Calculated properties

[RPBE//r²SCAN+rVV10] pristine Mo(110), reaction toluidine → C7H8N* + H* (by N-H scission; toluidine = p-toluidine), 1.12 nm² supercell (remark: not checked against measurements): reaction energy (from the separated reactants to the adsorbed products, with the surface annealed) = -1.41 eV
[B2GP-PLYP-D3(BJ)//ωB97X-D3(BJ)] gas-phase electron-impact dissociative ionization TaO + e⁻ → O⁺ + Ta + 2e⁻ (remark: not checked against measurements; includes a large, rough spin-orbit shift; an atom's spin-orbit lowering may be too small): thermochemical threshold energy at 0 K = 21.70 eV
[rev-vdW-DF2//r²SCAN+rVV10] initially clean amorphous InGaZnO4 with 0.9 O atoms per nm² each replaced by 2 F, 1.16 nm² surface cell (remark: one patch of a glass that a learned potential made): shift of the vacuum level from the unmodified surface (against the potential deep in the slab) = -0.34 eV
[HSE06 on r²SCAN+rVV10 geometries] freestanding ZrO2 membrane with (001) faces and 6 cation layers, derived from the monoclinic P21/c polymorph, O → 2 F substitution, 1 per 27 Å² on each side (remark: this method missed its lab check; the k-mesh can miss a band edge): ionisation energy (from the bulk band edge, mean of both faces) = 8.45 eV
[rev-vdW-DF2] formation of SiH* and hfac* from SiHOC(CF3)(CHC(CF3)(O))* on the (0001) facet of Ru, hfac: hexafluoroacetylacetonate: O-Si distance in the transition state (breaking bond) = 2.67 Å, magnitude of the transition state's imaginary frequency (rigid slab) = 23 cm-1, net Bader charge on the adsorbate in the transition state = -0.82 e, zero-point correction to the forward barrier = -0.03 eV
[HSE06 hybrid DFT] SiO2 on Si(001) (model 2), Si atom (bonded to 2 O at 1.58 to 1.59 Å, 1 H at 1.67 Å and 1 Si at 2.34 Å; bonded to the added H; 1.1 Å into the Si from the interface) at a regular Si-Si bond with added H (charge +1; 1.9 Å into the Si from the interface) in a stack (remark: one small model of the interface): intrinsic-atomic-orbital (IAO) charge of Si (ground state) = 1.28 e
[optB88-vdW on rev-vdW-DF2 geometries] clean tantalum (110) surface, ordered monolayer of the carboxylic acid C19H38O2 (R-COOH → RCOO* + ½ H2, R = octadecyl), 4.35 molecules per square nanometre, with 1 in the computational cell (remark: not checked against measurements; noisy by about 0.05 eV): work function of the uncoated surface = 4.99 eV
[PBEsol on r²SCAN geometries] boron nitride (BN) (F-43m), shear displacement of 1/6[11-2] across the (111) slip plane, glide set, biaxially stretched by 2% parallel to the slip plane (remark: not checked against measurements): unstable stacking fault energy (relaxed only along the normal) = 3092 mJ/m², fault energy after the whole slip (relaxed only along the normal) = 231 mJ/m²
[HSE06 hybrid DFT] 4H-carborundum (P63mc), As substituting for Si adjacent to a C vacancy, 4H polytype, charge 0, spin 1/2, on the hexagonal site of Si and the quasi-cubic site of C, about Cs symmetry, nucleus: Si with 3 C at 1.87 to 1.98 Å, 3.04 Å from the atom with the most spin, mean of 2 alike: net spin on the atom (in its Voronoi cell) = 0.077 electrons, net s spin on the atom (in its PAW sphere) = 0.004 electrons, net p spin on the atom (in its PAW sphere) = 0.009 electrons, net d spin on the atom (in its PAW sphere) = 0.011 electrons
[PBE0-D3(BJ)//ωB97X-D3(BJ)] the gas-phase dissociative electron attachment e⁻ + CoCl(NH2) → Co(NH2) + Cl⁻ (remark: not checked against measurements): thermochemical threshold energy at 0 K = 1.03 eV
[r²SCAN with HSE06 band edges] c-indium sesquioxide, Be substituting for In, 24d Wyckoff site with 6 oxygen neighbors, average site–O distance 2.19 Å (remark: the host's gap may be too narrow; the carriers probably lie mostly on the host's atoms; this method missed its lab check): transition level above valence band (+3/+2) = 0.54 eV, transition level below conduction band (+3/+2) = 2.07 eV, transition level above valence band (+2/+1) = 0.84 eV, transition level below conduction band (+2/+1) = 1.77 eV, transition level above valence band (+1/-1) = 1.39 eV, transition level below conduction band (+1/-1) = 1.22 eV
[r²SCAN+rVV10] HfF4 (amorphous), ligand transfer F* + Al(CH3)3 → CH3* + AlF(CH3)2, which hands CH3 to a top Hf atom (originally bonded to 6 F), 1.39 nm² surface cell (remark: one site of one small amorphous model): Bader charge of the reacting F atom at the transition state = -0.84 e, Bader charge of the reacting Hf atom at the transition state = 2.82 e, Bader charge of the reacting Al atom at the transition state = 2.43 e, Bader charge of the reacting C atom at the transition state = -0.67 e
[transition-state theory on HSE06-D3(BJ)//r²SCAN+rVV10] a-SiO2 (4.1 OH/nm²), reaction O-H* + Mo(NtBu)2(NMe2)2 → O-Mo(NtBu)2(NMe2)* + HNMe2 (Mo(NtBu)2(NMe2)2 = bis(tert-butylimido)bis(dimethylamido)molybdenum) at a full inhibitor layer of bis(dimethylamino)dimethylsilane (bound by SiMe2(NMe2)2 + H* → SiC4H12N* + C2H7N; 2.1 per nm²), less one molecule per cell,, A = 1.45 nm², P = 10 Pa (remark: not checked against measurements; from a constrained structure, not a true saddle; one patch of a glass that a learned potential made; the reference layer relaxed to a lower form; the slab has a lower form; with estimated vibrations): log10 of the net rate per site in s⁻¹, ignoring competing reactions (150 °C) = -1.9, log10 of the net rate per site in s⁻¹, ignoring competing reactions (250 °C) = -3.1, log10 of the net rate per site in s⁻¹, ignoring competing reactions (350 °C) = -3.8
[r²SCAN-D4//ωB97X-D3(BJ)] gas-phase protolysis Rh(C2H4)2Cp + HCl → Rh(C2H4)2Cl + CpH (remark: the same calculation in ωB97M-V missed its lab check on activation energies; the saddle lies below the separated products; a lower saddle may exist): activation enthalpy at 298 K (from separated reactants, singlet path) = 78.4 kJ/mol
[CCSD(T)//PBE0-D3(BJ)] the gas-phase reaction SiH2(thf) → SiH2 + THF, thf: tetrahydrofuran (remark: not checked against measurements): bond dissociation enthalpy at 298 K = 91.2 kJ/mol
[B2GP-PLYP-D3(BJ)//ωB97X-D3(BJ)] gaseous Rh(iPr-amd), name: (N,N'-diisopropylacetamidinato)rhodium (remark: not checked against measurements; a ground state's spin is unsure): adiabatic ionization energy = 6.09 eV, adiabatic electron affinity = 0.38 eV, anion vertical detachment energy = 0.56 eV
[DFT (PBEsol)] polar orthorhombic (Pca21) Hf0.5Zr0.5O2 with Sc on 6.25% of the cation sites and W on 3.12% of the cation sites, stress-free, one quasi-random Zr15Hf14Sc2WO64 cell, single domain, axis 1 the long one and 3 along the polarization as counted from fluorite (remark: not checked against measurements): elastic constant C11 = 356 GPa, elastic constant C22 = 377 GPa, elastic constant C33 = 367 GPa, elastic constant C23 = 124 GPa, elastic constant C13 = 106 GPa, elastic constant C12 = 139 GPa
[PBEsol ΔSCF on HSE06 geometries] amorphous ZrO2/amorphous Al2O3 heterostructure, Zr atom (bonded to 7 O at 2.06 to 2.45 Å; 2.1 Å from the defect's centre; 0.5 Å into the amorphous ZrO2 from the interface) at an O vacancy (charge +2; 0.6 Å into the amorphous ZrO2 from the interface) in a stack (remark: atoms' shifts narrowly missed their lab check; one small model of the interface; includes a wider rearrangement of the stack): core-level Zr 3d binding-energy shift (relative to the mean line inside the amorphous ZrO2 without the defect) = 1.11 eV, initial-state part of the Zr 3d shift (relative to the mean line inside the amorphous ZrO2 without the defect) = 1.12 eV, final-state (screening) part of the Zr 3d shift (relative to the mean line inside the amorphous ZrO2 without the defect) = -0.01 eV
[PBEsol ΔSCF on r²SCAN+rVV10 geometries] bare Al(111) surface, C atom (in C3H9Si; bonded to 3 H and Si; one of 3 alike) of the adsorbed product of the step SiMe3(NMe2) → SiMe3* + NMe2*, at a coverage of 0.91/nm² (remark: not checked against measurements; the product may have lower forms): core-level C 1s binding-energy shift (relative to C bonded to 3 H and Si in gaseous SiMe3(NMe2), after adding the adsorbate-free surface's work function) = -1.70 eV
[transition-state theory on PBE0-D3(BJ)] gas-phase reaction Ta(NMe2)5 → TaH(NMe2)4 + MeN=CH2 (remark: not checked against measurements; the saddle lies below the separated products): log10 of the high-pressure rate constant in s⁻¹ (200 °C) = -4.7, log10 of the high-pressure rate constant in s⁻¹ (300 °C) = -1.5, log10 of the high-pressure rate constant in s⁻¹ (400 °C) = 0.7
[r2SCAN meta-GGA] aluminium nitride (AlN) (P63mc), intrinsic I_1 fault on the (0001) plane, normal strain of +3% across the plane (positive = tensile), σ_⊥ held at the resulting value and its work included: expansion normal to the fault = 0.022 Å, step in an electron's potential energy across the fault (going towards the cation face) = -0.208 eV
[r²SCAN with HSE06 band edges] C40 moly disilicide, interstitial As, atoms exchanged with reservoirs of the pure elements (remark: an unsure finite-size correction; a lower state may be missing; not checked against measurements): formation energy with Fermi level in mid gap = 9.38 eV, most stable charge with Fermi level in mid gap = -1 e
[DFT (PBEsol)] vacancy-compensated Ca-doped Pca2₁ Hf0.5Zr0.5O2, Ca on 6.25% of cation sites and vacancies on 3.12% of O sites, (001) film, -2% biaxial strain, Hf15Zr15Ca2O62 SQS cell, single domain, axis 1 = long axis, axis 3 ∥ P (fluorite reference) (remark: not checked against measurements): piezoelectric constant e33 = -0.57 C/m², piezoelectric constant e31 = 0.02 C/m², piezoelectric constant e32 = -1.65 C/m², piezoelectric constant e15 = 0.09 C/m², piezoelectric constant e24 = 0.76 C/m²
[PBE0-D3(BJ)/SMD//B3LYP-D4] Si–Si bond scission by HF2⁻ in water for the silicon model cluster SiH2(OH)–SiH2OH, 3 added explicit waters, c(etchant) = 1 mol/L, along the associative path (remark: this method missed its lab check): Gibbs energy of the reactant complex relative to the separated reactants (25 °C) = 8.0 kJ/mol, Gibbs energy of the first transition state relative to the separated reactants (Si-F forms and 2 H transfers, 25 °C) = 44.0 kJ/mol, Gibbs energy of the first intermediate relative to the separated reactants (adduct, 25 °C) = 28.3 kJ/mol, Gibbs energy of the second transition state relative to the separated reactants (Si-Si breaks, 25 °C) = 68.6 kJ/mol, Gibbs energy of the second intermediate relative to the separated reactants (with the bond broken and a new group on the center, 25 °C) = 56.1 kJ/mol, Gibbs energy of the product complex relative to the separated reactants (25 °C) = -104.1 kJ/mol